Calculated properties

CuTa (space group No. 166) / DFT-LDA (remark: doubtful: it includes the strain energy of another functional's geometry) / formation energy: 0.30 eV/atom
Sn2HfTiO6 (space group Fm-3m) / SevenNet-0 (machine-learned potential) / formation energy: -2.34 eV/atom
Al2GaGd5 (space group No. 140) / PBE+U / formation energy: -0.32 eV/atom
HfW2CN2 (space group No. 139) / GGA-PBE / formation energy: -0.30 eV/atom
Al3CuPt (space group No. 107) / GGA-PBEsol / formation energy: -0.42 eV/atom
Cu4Co (space group No. 166) / GGA-PBEsol / formation energy: 0.06 eV/atom
TaCrTlO6 (space group No. 46) / PBE+U / formation energy: -2.17 eV/atom
MoSnSe4 (space group No. 164) / GGA-PBE (remark: doubtful: it includes the strain energy of another functional's geometry) / formation energy: -0.28 eV/atom
TeMoO6 (space group P4/mbm) / GGA-PBE (remark: doubtful: it includes the strain energy of another functional's geometry) / formation energy: -1.12 eV/atom
Hf2SrSnO6 (space group No. 38) / MACE-MPA-0 (machine-learned potential) / formation energy: -3.10 eV/atom
GeSiO4 (space group P-3m1) / GGA-PBEsol / formation energy: -2.19 eV/atom
GdRe2B2 (space group Fddd) / PBE+U / formation energy: -0.21 eV/atom
ReW3Ta2 (space group No. 35) / optB88-vdW / formation energy: -0.05 eV/atom
Zr2HfSr3O9 (space group No. 123) / SevenNet-l3i5 (machine-learned potential) / formation energy: -3.25 eV/atom
La3ScO6 (space group Cm) / WC (remark: doubtful: it includes the strain energy of another functional's geometry) / formation energy: -3.42 eV/atom
AgLuF4 (space group No. 166) / GGA-PBE (remark: doubtful) / formation energy: -2.94 eV/atom